DFT results

formula & symmetry & theory & remark & mixing energy relative to LiHSe and NaHSe in the Ama2 structure [meV atom⁻¹] \\
\hline
NaLiH$_{2}$Se$_{2}$ & Pnn2 & GGA-PBEsol & doubtful: the cell and its end members may not have kept one structure & 32.33 \\